Simulation summary

At the DFT-r2SCAN level, an N vacancy with added O near the interface of Si3N4 on the polar faces of GaN (1.2 Å into the amorphous Si3N4 from interface 1, the Ga face, (0001), of GaN against Si3N4) (remark: one site in one model; shallow levels aren't counted) shows a charge state stable throughout the band gap of GaN of 1 e.